Computed values

Within hybrid DFT (HSE06), tetragonal W3As4 in I4/mmm is found to have a DOS within ~0.2 eV of EF of 0.519 states/eV per atom.
orthorhombic Cu3Pb in Pmmn was studied in PET-OMat-S (machine-learned potential), where its bulk modulus B0 equals 70 GPa.
Within rev-vdW-DF2, monoclinic Ga4Te2SeS in Pm (uniaxially strained by -1% along [010]) is found to have a volume per atom of 27 A^3/atom.
hexagonal Au2InBi2 in P6_3/mmc was studied in DFT (r2SCAN), where its E_f equals 0.0 eV/atom.
Within DFT (PBEsol), tetragonal Mn2V3Pt2Ni3 in P4/mmm is found to have a DOS within ~0.2 eV of EF of 1.050 states/eV per atom, a spin polarization near EF of -12.20 %, an arithmetic mean of the Voigt and Reuss shear moduli of 93.98 GPa, a VRH Young's modulus of 242.3 GPa, an elastic stiffness coefficient c11 of 333.7 GPa and an elastic stiffness coefficient c12 of 66.19 GPa.
Within hybrid DFT (HSE06), tetragonal PbMgSe2 in P4/mmm is found to have a DOS within ~0.2 eV of EF of 0.187 states/eV per atom.
Within DFT (PBEsol), orthorhombic Ba2CuO3 in Immm ((001) biaxial strain, ε = -1.6%) is found to have a calculated VBM–CBM gap of 0.0 eV.
Within PET-MAD-S 1.6 (machine-learned potential), W2AlC in P63/mmc is found to have a volume per atom of 13 A^3/atom.
V5WRu4 in P4/mmm was studied in DFT (PBEsol), where its bulk modulus B0 equals 273 GPa.
Within HSE12s, tetragonal Ag7Cu in P4/mmm is found to have a calculated VBM–CBM gap of 0.0 eV.
Within hybrid DFT (HSE06), rhombohedral RbPrO2 in R-3m is found to have a magnetic moment of 0.5 μB per atom.
Within DFT (r2SCAN), Zr3TiV2Ge4 in Amm2 is found to have a volume per atom of 17 A^3/atom.